DFT results

KCdCrBr6 [P312, no. 149], -0.5% isotropic strain within the (0001) plane / HSE06 hybrid DFT / strain perpendicular to the (0001) plane: 0.724 %
Rb2NiBr5 [I4mm] / PET-OMat-S (machine-learned potential) / C44: 5.69 GPa / ν_VRH: 0.302 / vL (polycrystal): 2.165 km s⁻¹ / transverse wave speed cT in a polycrystalline solid: 1.154 km s⁻¹ / Debye characteristic temperature from elastic data: 116.4 K